First-principles data

crystal & system & functional & expectation value of the total spin-squared operator S² at r = 0.7 Å & expectation value of the total spin-squared operator S² at r = 0.8 Å & expectation value of the total spin-squared operator S² at r = 0.9 Å & expectation value of the total spin-squared operator S² at r = 1 Å & expectation value of the total spin-squared operator S² at r = 1.1 Å & expectation value of the total spin-squared operator S² at r = 1.2 Å \\
\hline
an isolated pair of neutral Br and Sr atoms & lowest electronic state found, spin-unrestricted & scalar-relativistic r²SCAN & 0.75 & 0.75 & 0.75 & 3.75 & 3.75 & 3.75 \\